Calculated properties

Calculations on ZrMo2SiC4 (space group P3m1) (+1% biaxial strain in the (10-10) plane, other dimensions held) with TPSS yield a DOS near EF (about ±0.2 eV) of 0.347 states/eV per atom.